Calculated properties

According to ωB97X-D3(BJ), gaseous B(allyl)Cl2⁻ (doublet, anion of: (allyl)dichloroborane) has a largest Cl-B-allyl angle of 136 degrees.